C14H14N4O4 in P-1 by r2SCAN+D3(BJ) -> formation enthalpy -0.26 eV per atom
Fe3HfSb2Ti in Cm, ordered, space group Cm by r2SCAN -> formation enthalpy -0.22 eV per atom
BaCuMnSe3 in P2_1/m by SevenNet-0 (machine-learned potential) -> formation enthalpy -0.90 eV per atom
AsCrMn in P4/nmm by revTPSS (remark: doubtful) -> formation enthalpy -0.15 eV per atom
Mn3Fe6Ni4Pd2 in P-1 by r2SCAN (remark: doubtful) -> formation enthalpy 0.04 eV per atom
GeHfPt in Pnma by WC (remark: doubtful: it includes the strain energy of another functional's geometry) -> formation enthalpy -0.95 eV per atom
Ag4RhSc5 in P4/mmm by TM (remark: doubtful: it includes the strain energy of another functional's geometry) -> formation enthalpy -0.36 eV per atom
Fe3Zn in I4/mmm by RPA@PBEsol (remark: doubtful: it includes the strain energy of another functional's geometry) -> formation enthalpy 0.02 eV per atom
Sb2Te3 in R-3c by PET-OMAD-S (machine-learned potential) -> formation enthalpy 0.00 eV per atom [experiment: Sb2Te3 (R-3m): formation enthalpy -14 kcal/mol (reduced to 298 K from high-temperature data, EMF)]
ReSTe in Cm by HSE06 (remark: doubtful: it includes the strain energy of another functional's geometry) -> formation enthalpy -0.20 eV per atom
Al7As6InP2 in Pm by PBEsol -> formation enthalpy -0.43 eV per atom
InRuScTi in P4mm by PET-MAD-S 1.6 (machine-learned potential) -> formation enthalpy -0.56 eV per atom
GeO6PbTe in P312 by r2SCAN -> formation enthalpy -1.50 eV per atom
HfSb in P6_3/mmc by PBEsol -> formation enthalpy -0.48 eV per atom
Fe3Mn2NiPt2 in Pmm2 by SevenNet-0 (machine-learned potential) (remark: not the ground state; doubtful: it relaxed to a cell whose proportions differ from the given one's by over 8%) -> formation enthalpy -0.06 eV per atom
GaO8ScTa2 in Cm by HSE06 -> formation enthalpy -2.95 eV per atom
AlIn5P4Sb2 in Pmm2 by LDA (remark: doubtful: it includes the strain energy of another functional's geometry) -> formation enthalpy -0.17 eV per atom
barium cuprate in Cmmm by HSE06 -> formation enthalpy -1.49 eV per atom
C4Cl4S3 in P-1 by PET-MAD-S 1.6+D3(BJ) (machine-learned potential) -> formation enthalpy -0.03 eV per atom
Ba2CdIn7 in P-4m2 by PBEsol -> formation enthalpy -0.40 eV per atom
Ag2Ca2CuNi7 in Pm by MACE-MPA-0 (machine-learned potential) -> formation enthalpy -0.08 eV per atom
Al4CoNi2Pt in Amm2 by PET-OMat-S (machine-learned potential) -> formation enthalpy -0.70 eV per atom
Au3Cr in I4/mmm by WC (remark: doubtful: it includes the strain energy of another functional's geometry) -> formation enthalpy 0.03 eV per atom
Al5Co4Ta in P4/mmm by AM05 (remark: doubtful: it includes the strain energy of another functional's geometry) -> formation enthalpy -0.55 eV per atom